{"formula": "the reaction CoCp2* + O* → Co(cyclo[CCHCHCHCH])(Cp)* + OH* on Co(0001)", "xc": "harmonic transition-state theory on r²SCAN+rVV10//rev-vdW-DF2", "remark": "the same calculation in rev-vdW-DF2 missed its lab check on barriers; its magnetic state may differ from rev-vdW-DF2's", "log10 of the backward rate constant in site⁻¹ s⁻¹ at 300 °C and unit coverages": -6.0}
{"formula": "Ti(CH3)Cl3(a) → Ti(CH3)Cl2(a) + Cl(a) step on the C49-TiSi2(021) slab terminated by Si (bulk cell with a < c < b)", "xc": "harmonic transition-state theory on rev-vdW-DF2", "remark": "this method missed its lab check on barriers; the surface itself rearranges; DFT didn't follow the whole path", "log10 of the backward rate constant in site⁻¹ s⁻¹ at 300 °C and unit coverages": 1.1}
{"formula": "the reaction Si2H6* → 2 SiH3* on Co/Si-terminated CoSi2(110)", "xc": "harmonic transition-state theory on rev-vdW-DF2", "remark": "this method missed its lab check on barriers; it probably has a faster way to split; no saddle was found on the path; a reactant or product has no intact minimum", "log10 of the backward rate constant in site⁻¹ s⁻¹ at 300 °C and unit coverages": -0.4}
{"formula": "the reaction Mo(NH3)Br* → Mo(NH2)Br* + H* on Mo/N-terminated β-Mo2N(001)", "xc": "harmonic transition-state theory on rev-vdW-DF2", "remark": "this method missed its lab check on barriers; the program warned about an electronic state", "log10 of the backward rate constant in site⁻¹ s⁻¹ at 300 °C and unit coverages": -1.9}
{"formula": "reaction cyclo[CCCHCHCH]* → CCHCHCHC* on Mo(110) precovered with 10.7 O per nm²", "case": "lateral cell area: 1.12 nm²", "xc": "harmonic transition-state theory on rev-vdW-DF2", "remark": "this method missed its lab check on clean surfaces' barriers; the layer rearranges into a higher form than its reference, and a lower one may exist; the layer has a lower arrangement that the search missed; the barrier may be far too high, as the path may not begin at the reactant's lowest pose", "log10 of the reverse rate coefficient in s⁻¹ at 300 °C": 1.8}
{"formula": "NbBr2* + H* -> NbBr* + HBr* step on the Si-terminated NbSi2(10-12) slab", "xc": "harmonic transition-state theory on RPBE//rev-vdW-DF2", "log10 of the backward rate constant in site⁻¹ s⁻¹ at 300 °C and unit coverages": 10.5}
{"formula": "F transfer from Al(CH3CH(CH2)CH3)3F* to the Al/Ir-terminated IrAl(110) surface to give Al(CH3CH(CH2)CH3)3* and F*", "xc": "harmonic transition-state theory on rev-vdW-DF2", "remark": "this method missed its lab check on barriers; the barrier may be far too high, as the path may not begin at the reactant's lowest pose", "log10 of the backward rate constant in site⁻¹ s⁻¹ at 300 °C and unit coverages": 8.2}
{"formula": "reaction IrCp(CO)2* + H* → Ir(CO)2* + CpH* on Ir(211)", "xc": "harmonic transition-state theory on r²SCAN+rVV10//rev-vdW-DF2", "remark": "the same calculation in rev-vdW-DF2 missed its lab check on barriers; the saddle is only one stage's, and another may be higher; DFT didn't follow the whole path", "log10 of the backward rate constant in site⁻¹ s⁻¹ at 300 °C and unit coverages": -0.9}
{"formula": "the reaction Al(acac)(CH3)2* → Al(acac)(CH3)* + CH3* on Rh(111)", "case": "acac: acetylacetonate", "xc": "harmonic transition-state theory on RPBE//rev-vdW-DF2", "log10 of the backward rate constant in site⁻¹ s⁻¹ at 300 °C and unit coverages": 8.6, "log₁₀ of the surface reaction probability per collision from the gas phase at 300 °C": -12.8}
{"formula": "reaction Ti(N(CH3)2)CpN* + H* → TiCpN* + HN(CH3)2* on N/Ti-terminated TiN(100)", "xc": "harmonic transition-state theory on r²SCAN+rVV10//rev-vdW-DF2", "remark": "the same calculation in rev-vdW-DF2 missed its lab check on barriers; the saddle is only one stage's, and another may be higher; a lower minimum than the products' lies just after the saddle; DFT didn't follow the whole path", "log10 of the backward rate constant in site⁻¹ s⁻¹ at 300 °C and unit coverages": 7.4}
{"formula": "surface reaction SiI3N(C(CH3)(NCH3))(CH3)(ads) → Me-amd(ads) + SiI3(ads) on δ-Ni2Si(100) (Ni termination, b < a < c)", "case": "Me-amd: N,N'-dimethylacetamidinate", "xc": "harmonic transition-state theory on rev-vdW-DF2", "remark": "this method missed its lab check on barriers; the path may rise further; only an estimate, as no saddle converged; further bonds break past the saddle", "log10 of the backward rate constant in site⁻¹ s⁻¹ at 300 °C and unit coverages": -4.4, "log₁₀ of the surface reaction probability per collision from the gas phase at 300 °C": 0.0}
{"formula": "reaction HCl* → Cl* + H* on Si-terminated ZrSi2(021) (axes c < a < b)", "xc": "harmonic transition-state theory on rev-vdW-DF2", "remark": "this method missed its lab check on barriers; the saddle is mainly another motion than the bond's breaking", "log10 of the backward rate constant in site⁻¹ s⁻¹ at 300 °C and unit coverages": -3.5, "log₁₀ of the surface reaction probability per collision from the gas phase at 300 °C": -0.2}
{"formula": "the reaction ScCl* → Sc* + Cl* on Al/Sc-terminated Al3Sc(111) precovered with 12.1 N per nm²", "case": "1.16 nm² cell", "xc": "harmonic transition-state theory on optB88-vdW//rev-vdW-DF2", "remark": "the same calculation in rev-vdW-DF2 missed its lab check on clean surfaces' barriers; the surface itself rearranges; the layer rearranges into a higher form than its reference, and a lower one may exist; the layer rearranges into a lower form than its reference; the layer has a lower arrangement that the search missed; the barrier may be too high, as the path starts above the reactants' lowest state; may include a further rebuilding of the surface", "log10 of the backward rate constant in site⁻¹ s⁻¹ at 300 °C and unit coverages": 5.1}
{"formula": "cyclo[CH(CH2CH3)CH2CH2CH2CH2]_ads → cyclo[C(CH2CH3)CH2CH2CH2CH2]_ads + H_ads at the nickel (111) surface", "xc": "harmonic transition-state theory on RPBE//rev-vdW-DF2", "log10 of the backward rate constant in site⁻¹ s⁻¹ at 300 °C and unit coverages": 8.8, "log₁₀ of the surface reaction probability per collision from the gas phase at 300 °C": -19.3}
{"formula": "reaction of Al(N(CH3)2)2* with CuI* to form Al(N(CH3)2)2I* and Cu* on aluminum-terminated θ-CuAl2(001)", "xc": "harmonic transition-state theory on rev-vdW-DF2", "remark": "this method missed its lab check on barriers; the surface itself rearranges", "log10 of the backward rate constant in site⁻¹ s⁻¹ at 300 °C and unit coverages": 7.6}
{"formula": "dissociation of adsorbed Al(CH3)2Cl2 into adsorbed Al(CH3)2Cl and Cl on the Al/Co-terminated CoAl(110) surface", "xc": "harmonic transition-state theory on optB88-vdW//rev-vdW-DF2", "remark": "the same calculation in rev-vdW-DF2 missed its lab check on barriers", "log10 of the backward rate constant in site⁻¹ s⁻¹ at 300 °C and unit coverages": 11.8}
{"formula": "SiFI2* → SiI2* + F* on the Si-terminated (10-11) surface of hexagonal MoSi2", "xc": "harmonic transition-state theory on RPBE//rev-vdW-DF2", "remark": "the surface itself rearranges", "log10 of the backward rate constant in site⁻¹ s⁻¹ at 300 °C and unit coverages": 3.9}
{"formula": "reaction Al(CH3CH(CH3)O)(C2H5)2* → Al(CH3CH(CH3)O)(C2H5)* + C2H5* on Al-terminated Al3Ti(110)", "xc": "harmonic transition-state theory on RPBE//rev-vdW-DF2", "remark": "no saddle, as the path falls straight to the products; a reactant or product has no intact minimum", "log10 of the backward rate constant in site⁻¹ s⁻¹ at 300 °C and unit coverages": 7.7}
{"formula": "dissociative splitting of I2(ads) to 2 I(ads) over Si-terminated NiSi2 (111)", "xc": "harmonic transition-state theory on optB88-vdW//rev-vdW-DF2", "remark": "the same calculation in rev-vdW-DF2 missed its lab check on barriers; no saddle was found on the path", "log10 of the backward rate constant in site⁻¹ s⁻¹ at 300 °C and unit coverages": -3.2, "log₁₀ of the surface reaction probability per collision from the gas phase at 300 °C": 0.0}
{"formula": "conversion of surface-bound SiClN(C(CH3)(NCH(CH3)2))(CH(CH3)2) to surface-bound SiN(C(CH3)(NCH(CH3)2))(CH(CH3)2) plus one chlorine adatom on the nickel/silicon-terminated (111) face of NiSi", "xc": "harmonic transition-state theory on r²SCAN+rVV10//rev-vdW-DF2", "remark": "the same calculation in rev-vdW-DF2 missed its lab check on barriers", "log10 of the backward rate constant in site⁻¹ s⁻¹ at 300 °C and unit coverages": 0.9}
{"formula": "TiCpCl3 dechlorination (TiCpCl3* + Al(CH3)2Cl* → TiCpCl2* + Al(CH3)2Cl2*) on the Al termination of γ-TiAl(110)", "xc": "harmonic transition-state theory on optB88-vdW//rev-vdW-DF2", "remark": "the same calculation in rev-vdW-DF2 missed its lab check on barriers; the program warned about an electronic state; only an estimate, as no saddle converged; further bonds break past the saddle", "log10 of the backward rate constant in site⁻¹ s⁻¹ at 300 °C and unit coverages": 2.3}
{"formula": "dissociation of adsorbed AlFI2 into adsorbed AlFI and I on the Al/Rh-terminated RhAl(110) surface", "xc": "harmonic transition-state theory on rev-vdW-DF2", "remark": "this method missed its lab check on barriers; a pose with a barely broken bond is lower", "log10 of the backward rate constant in site⁻¹ s⁻¹ at 300 °C and unit coverages": 10.8}
{"formula": "SiCl3N(CH3)2(a) → SiCl2N(CH3)2(a) + Cl(a) on the Si-terminated (112) face of the tetragonal polymorph of WSi2", "xc": "harmonic transition-state theory on RPBE//rev-vdW-DF2", "log10 of the backward rate constant in site⁻¹ s⁻¹ at 300 °C and unit coverages": -6.0, "log₁₀ of the surface reaction probability per collision from the gas phase at 300 °C": -16.9}
{"formula": "the reaction Co(CO)* → Co* + CO* on Co/Si-terminated CoSi(100) precovered with 13.7 Si per nm²", "case": "1.17 nm² cell", "xc": "harmonic transition-state theory on RPBE//rev-vdW-DF2", "remark": "an adsorbed state may be short-lived; the barrier may be too high, as the path starts above the reactants' lowest state; the saddle has no imaginary mode on a rigid slab", "log10 of the backward rate constant in site⁻¹ s⁻¹ at 300 °C and unit coverages": 9.5}
{"formula": "reaction Al(CH3)3* → Al(CH3)2* + CH3* on Al/Ni-terminated NiAl(110) precovered with 8.5 CO per nm²", "case": "lateral cell area: 0.94 nm²", "xc": "harmonic transition-state theory on rev-vdW-DF2", "remark": "this method missed its lab check on clean surfaces' barriers; the barrier may be far too high, as the top wasn't joined to the reactant; no saddle, as the path falls straight to the products", "log10 of the backward rate constant in site⁻¹ s⁻¹ at 300 °C and unit coverages": 9.1}
{"formula": "the reaction Ta(C2H5)I4* → Ta(C2H4)I4* + H* on Al-terminated Al3Ta(110)", "xc": "harmonic transition-state theory on optB88-vdW//rev-vdW-DF2", "remark": "the same calculation in rev-vdW-DF2 missed its lab check on barriers; a lower minimum than the products' lies just after the saddle", "log10 of the backward rate constant in site⁻¹ s⁻¹ at 300 °C and unit coverages": 5.0}
{"formula": "reaction H2O* + O* → 2 OH* on Si-terminated PtSi(011) (axes b < a < c)", "xc": "harmonic transition-state theory on RPBE//rev-vdW-DF2", "log10 of the backward rate constant in site⁻¹ s⁻¹ at 300 °C and unit coverages": -6.6}
{"formula": "reaction H2* → 2 H* on Ru(0001) precovered with 1.3 cymene per nm²", "case": "1.59 nm² cell, cymene: p-cymene", "xc": "harmonic transition-state theory on rev-vdW-DF2", "remark": "this method missed its lab check on clean surfaces' barriers", "log10 of the backward rate constant in site⁻¹ s⁻¹ at 300 °C and unit coverages": 6.6, "log10 of the unblocked reaction probability per gas-surface encounter at 300 °C (no blocking by the layer)": 0.0}
{"formula": "the reaction RuH(PF3)2* → RuH(PF3)* + PF3* on Al-terminated RuAl(100)", "xc": "harmonic transition-state theory on optB88-vdW//rev-vdW-DF2", "remark": "the same calculation in rev-vdW-DF2 missed its lab check on barriers; an adsorbate has partly split; only an estimate, as no saddle converged", "log10 of the backward rate constant in site⁻¹ s⁻¹ at 300 °C and unit coverages": -2.5}